Calculated properties

Si diffusion step via Si(3+)–Ge–O, where Ge replaces another Si(3+), in amorphous SiO2 with one O vacancy (entry 6, Si–Si bond length 2.32 Å, Si–O–Si bond angle 155°) strained by -2.2% by HSE06 => formation energy relative to the atom in crystalline Si 3.39 eV, energy change in the hop -0.826 eV, migration barrier 1.14 eV
Si hopping along Si²⁺-NH(for O)-Si⁴⁺ at a Si(001)/SiO2 interface, model A (across 19: Si-O-Si 144°) by PET-MAD (a learned potential) => formation energy relative to the atom in crystalline Si 3.69 eV, energy change in the hop 0.524 eV
Si hopping along Si⁴⁺-O-Si⁴⁺ in amorphous SiO2 with an oxygen vacancy (across 27: Si-O-Si 132°) by r2SCAN (CP2K, relaxed) => formation energy relative to the atom in crystalline Si 2.17 eV, energy change in the hop -0.181 eV
Bi hopping along Si¹⁺-O-Si²⁺ at a thick rough Si(001)/SiO2 interface, model C (across 14: Si-O-Si 136°) at -1.4% strain by PET-MAD (a learned potential) => formation energy relative to the atom in crystalline Si 1.73 eV, migration barrier 0.699 eV
C hopping along Si³⁺-O-Si⁴⁺ at a Si(110)/SiO2 interface, model A (across 13: Si-O-Si 142°) at -0.1% strain by r2SCAN (VASP, relaxed, test path: True) => formation energy relative to the atom in crystalline Si 4.30 eV, migration barrier 0.639 eV
elementary diffusion step of antimony along an O-Si⁴⁺-O linkage in amorphous SiO2 (structure C, around site 60, Si-O-Si bridging angles 131° and 129°) by HSE06 => formation energy relative to the atom in crystalline Si 3.60 eV, energy change in the hop 0.467 eV, migration barrier 1.87 eV
Si hopping along Si⁰-Sn(for Si³⁺)-O at a rough Si(001)/SiO2 interface (entry 25: Si-Si 2.37 Å, Si-O-Si 141°) by PET-MAD (a learned potential) => formation energy relative to the atom in crystalline Si 3.51 eV, energy change in the hop -1.06 eV
lead diffusing via Si⁰–Si³⁺–O at the SiO2/Si(001) interface strained by +4.2% (model A, entry 5: d(Si–Si) = 2.33 Å, ∠Si–O–Si = 131°) by PET-MAD (a learned potential) => formation energy relative to the atom in crystalline Si 2.14 eV, energy change in the hop 0.932 eV
Ge hopping along O-Ge(for Si⁴⁺)-O at a Si(110)/SiO2 interface, model D (around 28: Si-O-Si 158° and 135°) at +4.5% strain by PET-MAD (a learned potential) => formation energy relative to the atom in crystalline Si 2.51 eV, energy change in the hop -0.979 eV
Si hopping along Si³⁺-C(for Si³⁺)-O at a Si(001)/SiO2 interface, model B (entry 50: Si-Si 2.26 Å, Si-O-Si 151°) at +1.0% strain by PET-MAD (a learned potential) => formation energy relative to the atom in crystalline Si 0.0281 eV, energy change in the hop 0.638 eV
phosphorus diffusion via the O–Si⁴⁺–O path around site 5 (∠Si–O–Si = 129° and 154°) in Si(110)/SiO2 interface model C by HSE06 (VASP, on relaxed structures, arrangements: 3) => formation energy relative to the atom in crystalline Si 3.31 eV, energy change in the hop -0.220 eV
Zn hop at the Si(111)-SiO2 interface (model E, across 14, path Si1+ → O → Si2+, Si-O-Si = 130 deg) by r2SCAN (VASP, relaxed, test path: True) => formation energy relative to the atom in crystalline Si 0.375 eV, migration barrier 1.38 eV
O hopping along Si⁰-Si²⁺-NH(for O) at a Si(111)/SiO2 interface, model A (entry 71: Si-Si 2.41 Å, Si-O-Si 148°) at +1.0% strain by PET-MAD (a learned potential) => formation energy relative to the atom in crystalline Si -1.72 eV, energy change in the hop 4.00 eV
As hopping along Si²⁺-Si³⁺-O at a Si(111)/SiO2 interface, model A (entry 72: Si-Si 2.28 Å, Si-O-Si 149°) at -7.0% strain by PET-MAD (a learned potential) => formation energy relative to the atom in crystalline Si 2.73 eV, energy change in the hop 1.46 eV
germanium jump along Si(IV)-N-Si(IV) in amorphous SiO2 model G (across bridge 21, a 130° Si-O-Si bridge with O replaced by N) by HSE06 => formation energy relative to the atom in crystalline Si 2.68 eV, energy change in the hop -2.03 eV, migration barrier 0.214 eV
Pb jump along Si(0)–Ge–O with Ge substituted for Si(III) at the SiO2/Si(001) interface (model A, entry 1, r(Si–Si) = 2.39 Å, θ(Si–O–Si) = 118°, strain ε = +2.5%) by HSE06 => formation energy relative to the atom in crystalline Si 2.61 eV, energy change in the hop -0.630 eV